Computed values

CsAgMnO3 [Cmcm] by PBE+U => lattice constant a 6.131 Å, lattice constant b 11.20 Å, lattice constant c 5.676 Å
Ba2YTi3O8 [P4/mmm], +1.5% shear strain between [001] and [100] by PET-OMAD-S (machine-learned potential) => energy relative to the unstrained cell 0.848 meV/atom, shear stress 1.447 GPa
silicon dioxide (SiO2) [I4/mmm, #139], +1.5% biaxial strain in (001), no Poisson relaxation by r2SCAN meta-GGA (remark: doubtful) => hole mass (harmonic mean over directions) 1.666 m_e
TaNb7C4N4 [C2], +1.6% biaxial strain in the (001) plane by MACE-MPA-0 (machine-learned potential) => energy relative to the unstrained cell 6.211 meV/atom, mean in-plane stress, positive in tension 5.295 GPa
W3Mo intermetallic [P2/m, #10] by PET-MAD-S 1.6 (machine-learned potential) => energy of formation 0.0 eV per atom
BaPb2Sn3O9 (barium lead tin oxide) [P4/mmm, #123], ε_[110] = +3%, uniaxial by r2SCAN+rVV10 => computed band gap 1.8 eV
GeSb2Se4 [R-3m, #166] by r2SCAN meta-GGA => density 6.170 g/cm³, mean distance to the nearest neighbour 2.770 Å, lattice constant a 3.944 Å, lattice constant c 37.88 Å, mean distance from the Se site to its 6 nearest neighbours 2.906 Å
Fe7Mo intermetallic [P-6m2, #187], at a pressure of 4 GPa by r2SCAN+rVV10 => volume 10 Å³ per atom
Nb3W3Co6Ag [Cm] by DFT (PBEsol) => volume 13 Å³ per atom
ZrTi2VSi4 (zirconium titanium vanadium silicide) [Pmm2, #25] by PET-OMAD-S (machine-learned potential) => energy of formation -0.5 eV per atom
Cu2GaAlO4 (copper gallium aluminum oxide) [P2/m, #10], at a pressure of 10 GPa by DFT (PBE) => volume 10 Å³ per atom
TiNi4SiO8 [F-43m, #216] by MACE-MPA-0 (machine-learned potential) => shear modulus (Hill average) 75.28 GPa, Young's modulus (Hill average) 197.4 GPa, elastic constant C11 280.5 GPa, elastic constant C12 120.5 GPa, elastic constant C44 72.30 GPa, Poisson's ratio (Hill average) 0.311
SnSi3 (tin silicide) [P3m1, #156], (0001) in-plane biaxial strain of -0.8% by PET-OMAD-S (machine-learned potential) => energy relative to the unstrained cell 1.396 meV/atom, mean in-plane stress, positive in tension -1.225 GPa
W2HfCN2 [P3m1, #156], at a pressure of 2 GPa by r2SCAN meta-GGA => lattice constant a 3.159 Å, lattice constant c 17.91 Å, density 12.57 g/cm³, mean distance to the nearest neighbour 1.990 Å, mean distance from the Hf site to its 4 nearest neighbours 2.063 Å
tungsten mononitride (WN) [P-6m2, #187], in the NbN lattice by DFT-LDA => density of states within about 0.2 eV of the Fermi level 0.503 states/eV per atom, mean Fermi velocity 7.001 10⁵ m/s
Zn5SSe2Te2 [R3m, #160] by PET-MAD-S 1.6 (machine-learned potential) => bulk modulus 57 GPa